DFT results

With r2SCAN, we obtain for a (110) slab of intermetallic NiRu (space group Pmmn, #59) a workfunction of 5.0 eV.

Calculations on Cu4Mo5O17 (space group P-1) with r2SCAN yield a formation energy per atom of -1.7 eV/atom.

Calculations on the lutetium hafnium titanium carbide Lu3Hf2TiC4 (space group P-3m1, #164) with r2SCAN yield a volume per atom of 16 Å³/atom.

With r2SCAN, we obtain for a (11-23) slab of titanium oxide Ti3O (space group P312, #149) a γ_surf of 1.9 J/m^2.